Simulation summary

## surface step RuCl(CO)$_{3}$* + AlH$_{3}$Cl* → RuHCl(CO)$_{3}$* + AlH$_{2}$Cl* on the aluminum-terminated (100) face of RuAl
r²SCAN+rVV10//rev-vdW-DF2 results
remark: this method puts whole depositions too far uphill
reaction energy (each species adsorbed separately): 0.69 eV

## PdAl in P213, jump of one host Al atom into a neighboring Al vacancy, 3.01 Å jump with fractional vector -0.19, 0.31, 0.5
DFT-r2SCAN results
remark: not checked against measurements
energy barrier: 1.01 eV

## Σ5 (210)[001] symmetric tilt grain boundary in L12 Al3Sc
DFT-r2SCAN results
shortest Al-Al distance: 2.56 Å
shortest Al-Sc distance: 2.85 Å
shortest Sc-Sc distance: 4.00 Å

## gas-phase dissociative ionization e⁻ + ZrCl2(NEtMe) → ZrCl(NEtMe)⁺ (rearranged) + Cl + 2 e⁻
B2GP-PLYP-D3(BJ)//ωB97X-D3(BJ) results
remark: not checked against measurements
thermochemical threshold energy at 0 K: 11.22 eV

## the reaction N2H4* → 2 NH2* on Mo(110) precovered with 2.3 (Cp) per nm², 1.75 nm² cell
harmonic transition-state theory on RPBE//rev-vdW-DF2 results
remark: any barrier to entering the layer is left out
log10 of the reaction probability per collision from the gas (300 °C, if the layer doesn't block it): -4.2

## gaseous GeH2Cl, name: chlorogermyl radical
ωB97X-D3(BJ) results
harmonic wavenumber (mode 1 of 6 in ascending order): 433 cm-1
harmonic wavenumber (mode 2 of 6 in ascending order): 603 cm-1
harmonic wavenumber (mode 3 of 6 in ascending order): 681 cm-1
harmonic wavenumber (mode 4 of 6 in ascending order): 846 cm-1
harmonic wavenumber (mode 5 of 6 in ascending order): 2110 cm-1
harmonic wavenumber (mode 6 of 6 in ascending order): 2150 cm-1

## amorphous SiO2 with 4.1 OH per nm², reaction Ru(tmm)(CO)3 → Ru(tmm)(CO)2* + CO (Ru(tmm)(CO)3 = tricarbonyl(trimethylenemethane)ruthenium) at a full inhibitor layer of butanoic acid (bound by nPrCOOH + OH* → C4H7O2* + H2O; 3.4 per nm²), less one molecule per cell,, 1.45 nm² cell
rev-vdW-DF2//r²SCAN+rVV10 results
remark: not checked against measurements; one patch of a glass that a learned potential made; the slab has a lower form
reaction energy (from the separated reactants to the adsorbed products): 0.94 eV
reaction energy (from the separated reactants to the separated products): 1.06 eV

## gaseous SiI(NMe2)3, name: tris(dimethylamino)iodosilane
ωB97M-V without VV10//ωB97X-D3(BJ) results
remark: not checked against measurements
mean static electronic polarizability: 23.8 Å³

## process e⁻ + GeF$_{2}$(OH)$_{2}$ → GeF$_{2}$(OH)⁻ + OH (DEA, gas phase)
CCSD(T)//ωB97X-D3(BJ) results
remark: not checked against measurements
thermochemical threshold energy at 0 K: 1.25 eV

## an isolated pair of neutral In and I atoms, lowest electronic state found, spin-unrestricted
scalar-relativistic r²SCAN results
net number of unpaired spins (0.8 Å apart): 2
net number of unpaired spins (0.9 Å apart): 0.00
net number of unpaired spins (1 Å apart): 0.00
net number of unpaired spins (1.1 Å apart): 0.00
net number of unpaired spins (1.2 Å apart): 0.00
net number of unpaired spins (1.3 Å apart): 0.00

## freestanding 1T-PtSe$_{2}$ monolayer with one Sb adatom
DFT-HSE06 results
remark: such sites, shapes and spins missed their lab check
net spin moment (charge +1): 0.0 μB
distance from the Sb atom to its nearest neighbour, Pt (charge +1): 2.58 Å
height of the Sb atom above the sheet's outer atomic plane (charge +1): 1.17 Å
Bader charge of the Sb atom (charge +1): 0.91 e
net spin moment (charge 0): 1 μB
distance from the Sb atom to its nearest neighbour, Se (charge 0): 2.54 Å

## aqueous conversion of [Ba(C4H4O6)(H2O)7] (distorted bicapped square antiprismatic, singlet, ligand bound by 2 alcohol OH and 1 carboxyl O, protonated at coordinated alcohol O ×2) to [Ba(C4H4O6)(H2O)5] (dodecahedral, singlet, ligand bound by 2 alcohol OH and 1 carboxyl O, protonated at coordinated alcohol O ×2), balanced by liquid water; ligand, in any protonation state: L-tartrate
LC-ωPBE-D3(BJ)/SMD//B3LYP-D4 with no outer waters results
remark: not checked against measurements
standard Gibbs energy change at 25 °C: -29.3 kJ/mol